Simulation summary

crystal	space group	system	theory	remark	result
ReSSe	P-3m1	sheet, 1 layer	PBE+D3(BJ)	-	density of states within about 0.2 eV of the Fermi energy 0.566 states/eV per atom
Mn2Au5	C2/m	(100) surface, 4.5 Å film	GGA-PBEsol	-	density of states within about 0.2 eV of the Fermi energy 0.459 states/eV per atom; spin polarization near E_F -27.27 %; maximum atom-resolved spin moment 3.999 Bohr magnetons
yuanjiangite (AuSn)	-	(10-10) facet, 3.8 Å thick	GGA-PBE	-	density of states within about 0.2 eV of the Fermi energy 0.663 states/eV per atom
PdMg3	Pm-3m	(111) facet, 7.2 Å thick	GGA-PBEsol	doubtful	density of states within about 0.2 eV of the Fermi energy 0.526 states/eV per atom
niobium (Nb)	-	thin (110)-oriented layer, thickness of about 9 Å, with substitution of the outermost Nb by Ti	GGA-PBEsol	-	density of states within about 0.2 eV of the Fermi energy 1.811 states/eV per atom; spin polarization near E_F 11.04 %; maximum atom-resolved spin moment 0.512 Bohr magnetons
Au	Fm-3m	(111) surface, 16.8 Å film	GGA-PBE	-	density of states within about 0.2 eV of the Fermi energy 0.307 states/eV per atom
CsCl-type NiMn	-	(110) facet, 10.3 Å thick	GGA-PBEsol	-	density of states within about 0.2 eV of the Fermi energy 0.621 states/eV per atom; spin polarization near E_F -29.74 %; maximum atom-resolved spin moment 3.644 Bohr magnetons
L12 TiPt3	Pm-3m	(111) facet, 6.8 Å thick	r²SCAN	-	density of states within about 0.2 eV of the Fermi energy 0.647 states/eV per atom
HfTaB2	P4/mmm	(110) facet, 7.0 Å thick	DFT-LDA	doubtful	density of states within about 0.2 eV of the Fermi energy 0.699 states/eV per atom
LiBi2	Cmcm	-	rVV10	-	density of states within about 0.2 eV of the Fermi energy 0.417 states/eV per atom
Zr2NiZnAl2	C2/m	(010) facet, 3.8 Å thick	GGA-PBEsol	-	density of states within about 0.2 eV of the Fermi energy 0.986 states/eV per atom
TiGeSi	C2/c	(001) surface, 6.5 Å film	r2SCAN+rVV10	-	density of states within about 0.2 eV of the Fermi energy 0.886 states/eV per atom
CaBe2Ge2	P4/nmm	-	PBE+D3	-	density of states within about 0.2 eV of the Fermi energy 0.165 states/eV per atom
Ti2ZnSn	Pmmm	-	r²SCAN	-	density of states within about 0.2 eV of the Fermi energy 0.676 states/eV per atom
RhNiAl2	P4/mmm	(110) facet, 6.2 Å thick	optB88-vdW	-	density of states within about 0.2 eV of the Fermi energy 0.506 states/eV per atom
fcc aluminum	-	(311) facet, 8.5 Å thick	WC	-	density of states within about 0.2 eV of the Fermi energy 0.452 states/eV per atom
ε-Ag3Sn	Pmmn	-	WC	-	density of states within about 0.2 eV of the Fermi energy 0.258 states/eV per atom
rock salt indium nitride	-	(110) facet, 11.7 Å thick	DFT-LDA	-	density of states within about 0.2 eV of the Fermi energy 0.198 states/eV per atom
WHfO4	Pmn21	(100) facet, 9.1 Å thick	GGA-PBE	-	density of states within about 0.2 eV of the Fermi energy 0.258 states/eV per atom
TiTa	Cmmm	(010) surface, 6.9 Å film	RPBE	-	density of states within about 0.2 eV of the Fermi energy 1.727 states/eV per atom
Pd7Ga3	C2/m	-	r²SCAN	-	density of states within about 0.2 eV of the Fermi energy 0.280 states/eV per atom
ZrSnTe4	P2/m	2D slab, 2-layer-thick film	optB88-vdW	doubtful: the k-mesh, or the interpolation on it, may be too coarse	density of states within about 0.2 eV of the Fermi energy 0.347 states/eV per atom
BeTiCTe	R3m	(11-20) facet, 10.0 Å thick	GGA-PBEsol	doubtful: the cells may differ in a second way, such as a distortion that only some of them made, so their differences needn't come from the stated change	density of states within about 0.2 eV of the Fermi energy 0.282 states/eV per atom
gamma-nickel	-	(111) facet, 13.8 Å thick	DFT-LDA	-	density of states within about 0.2 eV of the Fermi energy 1.742 states/eV per atom; spin polarization near E_F -78.45 %; maximum atom-resolved spin moment 0.606 Bohr magnetons
WPtPd	Imm2	-	GGA-PBE	-	density of states within about 0.2 eV of the Fermi energy 0.560 states/eV per atom; Fermi velocity averaged over the Fermi surface 5.130 10⁵ m/s
nickel monosilicide (NiSi)	Pmmn	(001) facet, 14.0 Å thick	r²SCAN	-	density of states within about 0.2 eV of the Fermi energy 0.379 states/eV per atom
VHfTaSe6	R3	2D slab, 2-layer-thick film	PBE+D3(BJ)	-	density of states within about 0.2 eV of the Fermi energy 0.454 states/eV per atom; spin polarization near E_F 40.78 %; maximum atom-resolved spin moment 1.476 Bohr magnetons
TiCrN2	P4/mmm	(110) facet, 6.3 Å thick	GGA-PBE	-	density of states within about 0.2 eV of the Fermi energy 0.343 states/eV per atom; spin polarization near E_F 25.05 %; maximum atom-resolved spin moment 2.521 Bohr magnetons
NiAl5	P2/m	(001) facet, 6.5 Å thick	GGA-PBEsol	doubtful	density of states within about 0.2 eV of the Fermi energy 0.495 states/eV per atom
InC	P63/mmc	-	GGA-PBEsol	-	density of states within about 0.2 eV of the Fermi energy 0.443 states/eV per atom; Fermi velocity averaged over the Fermi surface 6.155 10⁵ m/s
TiAu2	I4/mmm	(001) facet, 4.2 Å thick	GGA-PBEsol	-	density of states within about 0.2 eV of the Fermi energy 1.313 states/eV per atom; spin polarization near E_F 7.30 %; maximum atom-resolved spin moment 0.299 Bohr magnetons
CoNiSi4	R-3m	(11-20) surface, 3.8 Å film	GGA-PBEsol	-	density of states within about 0.2 eV of the Fermi energy 0.501 states/eV per atom